Calculated properties

r²SCAN gives Ti5VC3 in Cmmm a lattice constant a of 7.110 Å, a lattice constant b of 20.85 Å and a lattice constant c of 3.096 Å.

HSE predicts that K3Ag3Sb2 in R-3m has a lattice constant a of 6.238 Å and a lattice constant c of 22.86 Å.

r²SCAN gives Na substituting for Sr in Sr3Al3Ge2SbO14 in P321 (1 in 6) a lattice constant a of 8.319 Å, a lattice constant c of 5.034 Å, a mean distance from the doped site to its 8 nearest neighbours of 2.724 Å and a change in volume per atom of -0.131 %.

r²SCAN predicts that an Ir-for-Zn substitution (site 1 of 8) in trigonal zinc(II) sulfide in P3m1, no. 156 (dopant: Ir, 3.12%) (remark: doubtful: the run may have ended in a false, metastable or unconverged electronic or spin state) has a lattice constant a of 3.808 Å, a lattice constant c of 24.93 Å, a mean distance from the doped site to its 4 nearest neighbours of 2.323 Å and a change in volume per atom of -0.076 %.

r²SCAN predicts that a Ni-for-Al substitution (site 2 of 4) in orthorhombic ordered SrGa<sub>1.5</sub>Al<sub>2.5</sub> in C222, no. 21 (1 out of 15) has a lattice constant a of 6.146 Å, a lattice constant b of 6.152 Å, a lattice constant c of 11.10 Å, a mean distance from the doped site to its 4 nearest neighbours of 2.460 Å and a change in volume per atom of -2.579 %.

HSE gives monoclinic ordered Rb<sub>0.4</sub>Na<sub>0.6</sub>Br in C2/m, no. 12 a lattice constant a of 15.84 Å, a lattice constant b of 4.539 Å, a lattice constant c of 11.36 Å, a density of 3.178 g/cm³, a mean distance to the nearest neighbour of 3.023 Å and a β of the conventional cell of 125.1 °.

r²SCAN predicts that monoclinic ordered In<sub>0.125</sub>Ga<sub>0.875</sub>P<sub>0.625</sub>As<sub>0.375</sub> in Pm, no. 6 has a lattice constant a of 6.845 Å, a lattice constant b of 3.949 Å and a lattice constant c of 13.11 Å.

r²SCAN gives an As-for-Ge substitution in tetragonal ordered RuGe<sub>0.25</sub>Si<sub>0.75</sub> in P4/mmm, no. 123 (1 out of 4) a lattice constant a of 2.930 Å, a lattice constant c of 11.85 Å, a mean distance from the doped site to its 8 nearest neighbours of 2.615 Å and a change in volume per atom of 0.340 %.

r²SCAN gives a Cd-for-Zn substitution in rhombohedral SrNiCuZn in R3m, no. 160 (1 out of 8) a lattice constant a of 4.218 Å, a lattice constant c of 15.70 Å, a mean distance from the doped site to its 6 nearest neighbours of 2.540 Å and a change in volume per atom of 1.448 %.

r²SCAN predicts that Au substituting for Pd in NbRh2Pd in P4/mmm (1 in 8) has a lattice constant a of 3.953 Å, a lattice constant c of 3.792 Å, a mean distance from the doped site to its 12 nearest neighbours of 2.779 Å and a change in volume per atom of 0.502 %.

r²SCAN predicts that Nb9Te16Se2 in Cm (far pair) has a lattice constant a of 15.02 Å, a lattice constant b of 11.00 Å, a lattice constant c of 9.557 Å and a shortest distance between the two Se atoms of 5.408 Å.

r²SCAN predicts that PtBiSe in Pmn21 has a lattice constant a of 4.148 Å, a lattice constant b of 5.314 Å, a lattice constant c of 6.502 Å, a density of 11.19 g/cm³, a mean distance to the nearest neighbour of 2.643 Å and a mean distance from Bi to its 4 nearest neighbours of 2.768 Å.

r²SCAN gives tetragonal ordered Ga<sub>0.6</sub>Al<sub>0.4</sub>As in I-4m2, no. 119 a lattice constant a of 4.014 Å, a lattice constant c of 28.30 Å, a density of 4.645 g/cm³, a mean distance to the nearest neighbour of 2.454 Å and a shortest distance between two atoms of 2.454 Å.

r²SCAN predicts that monoclinic Sc<sub>5</sub>S<sub>6</sub> in C2/m, no. 12 has a lattice constant a of 6.359 Å, a lattice constant b of 11.00 Å and a lattice constant c of 6.354 Å.

r²SCAN predicts that MgAu3Zn4 in C2/m has a lattice constant a of 17.24 Å, a lattice constant b of 3.612 Å, a lattice constant c of 4.158 Å, a density of 11.57 g/cm³, a mean distance to the nearest neighbour of 2.704 Å and a β of the conventional cell of 103.6 °.

r²SCAN predicts that CaLa2Zn in P4mm has a lattice constant a of 3.704 Å, a lattice constant c of 9.367 Å, a density of 4.952 g/cm³, a mean distance to the nearest neighbour of 3.319 Å and a shortest distance between two atoms of 3.178 Å.

r²SCAN+D3(BJ) predicts that Nb substituting for Ta in TaS2 in R-3m (1 in 8) has a lattice constant a of 3.364 Å, a lattice constant c of 36.01 Å, a mean distance from the doped site to its 6 nearest neighbours of 2.478 Å and a change in volume per atom of 0.005 %.

GGA-PBEsol predicts that a film with its surfaces parallel to the (001) planes of VFe<sub>2</sub>Pt<sub>2</sub> (~8 Å slab cut parallel to the {110} planes of the tetragonal parent structure) (remark: doubtful) has a lattice constant a of 3.730 Å, a lattice constant b of 8.328 Å, a mean distance to the nearest neighbour of 2.550 Å and a height between the outermost atoms of 7.357 Å.

r²SCAN gives a Ni-for-Pt substitution in tetragonal Ti<sub>2</sub>Pt<sub>2</sub>Pd in P4/mbm, no. 127 (1 out of 12) a lattice constant a of 7.273 Å, a lattice constant c of 2.989 Å, a mean distance from the doped site to its 11 nearest neighbours of 2.659 Å and a change in volume per atom of -1.145 %.

r²SCAN predicts that Ca3Au2AgIn3 in P-62m has a lattice constant a of 7.972 Å, a lattice constant c of 3.875 Å, a density of 7.524 g/cm³, a mean distance to the nearest neighbour of 2.968 Å and a shortest distance between two atoms of 2.867 Å.

HSE gives Ba2HfOS3 in Immm a lattice constant a of 4.130 Å, a lattice constant b of 5.039 Å, a lattice constant c of 16.25 Å, a density of 5.551 g/cm³, a mean distance to the nearest neighbour of 2.592 Å and a shortest distance between two atoms of 2.065 Å.

r²SCAN predicts that chalcopyrite copper aluminium diselenide has a lattice constant a of 5.595 Å and a lattice constant c of 11.05 Å. Experimentally, it has a = 5.617, c = 10.92 Å (chalcopyrite, 298 K).

GGA-PBEsol predicts that Al substituting for Hg (site 1 of 2) in Hg2SnGeAs4 in I-4 (1 in 8) has a lattice constant a of 6.018 Å, a lattice constant c of 11.70 Å, a mean distance from the doped site to its 4 nearest neighbours of 2.506 Å and a change in volume per atom of -0.514 %.

r²SCAN gives a Pd-for-Rh substitution in monoclinic La<sub>3</sub>Ir<sub>7</sub>Rh<sub>2</sub> in C2/m, no. 12 (1 out of 6) a lattice constant a of 9.285 Å, a lattice constant b of 5.360 Å, a lattice constant c of 9.398 Å, a mean distance from the doped site to its 6 nearest neighbours of 2.686 Å and a change in volume per atom of 0.115 %.

GGA-PBEsol predicts that a Mg-for-Al substitution in orthorhombic In<sub>2</sub>AlSb<sub>3</sub> in Cmc2<sub>1</sub>, no. 36 (1 out of 4) has a lattice constant a of 5.933 Å, a lattice constant b of 6.098 Å, a lattice constant c of 17.12 Å, a mean distance from the doped site to its 8 nearest neighbours of 3.099 Å and a change in volume per atom of 0.406 %.

r²SCAN gives a Mg-for-Sc substitution (next to 2 As, 3 P and 1 Sb) in triclinic Sc<sub>6</sub>P<sub>3</sub>As<sub>2</sub>Sb in P-1, no. 2 (1 out of 18) a lattice constant a of 3.850 Å, a lattice constant b of 7.778 Å, a lattice constant c of 8.652 Å, a mean distance from the doped site to its 6 nearest neighbours of 2.769 Å and a change in volume per atom of 0.290 %.

r²SCAN predicts that Sn substituting for Ge (4-fold site) in La2AgZn4Ge3 in C222 (1 in 9) has a lattice constant a of 6.130 Å, a lattice constant b of 6.134 Å, a lattice constant c of 10.63 Å, a mean distance from the doped site to its 4 nearest neighbours of 2.687 Å and a change in volume per atom of 1.187 %.

HSE predicts that RbBr in R3m has a lattice constant a of 4.817 Å, a lattice constant c of 25.35 Å, a density of 3.235 g/cm³, a mean distance to the nearest neighbour of 3.479 Å and a mean distance from Rb to its 6 nearest neighbours of 3.492 Å. As measured, RbBr (face-centred cubic, Fm-3m) has a density of 3.35 g/cm³.

r²SCAN predicts that Rb substituting for Cs in CsTcCl6 in R-3m (1 in 4) has a lattice constant a of 6.695 Å, a lattice constant c of 18.36 Å, a mean distance from the doped site to its 12 nearest neighbours of 3.759 Å and a change in volume per atom of -0.771 %.

r²SCAN predicts that a Cd-for-Mg substitution in hexagonal MgZnAl in P-62m, no. 189 (dopant: Cd, 11.1%) has a lattice constant a of 6.789 Å, a lattice constant c of 3.961 Å, a mean distance from the doped site to its 11 nearest neighbours of 2.983 Å and a change in volume per atom of 0.409 %.

r²SCAN+D3(BJ) predicts that rhombohedral Hf<sub>3</sub>S<sub>2</sub>SeTe<sub>3</sub> in R3, no. 146 has a lattice constant a of 6.614 Å, a lattice constant c of 19.30 Å, a density of 7.230 g/cm³, a mean distance to the nearest neighbour of 2.665 Å and a mean spacing of the layers of 6.434 Å.

r²SCAN predicts that Zr substituting for Hf (14-fold site) in Hf6NiGa2 in P-62m (16.7% Zr) has a lattice constant a of 7.720 Å, a lattice constant c of 3.345 Å, a mean distance from the doped site to its 2 nearest neighbours of 2.589 Å and a change in volume per atom of 0.665 %.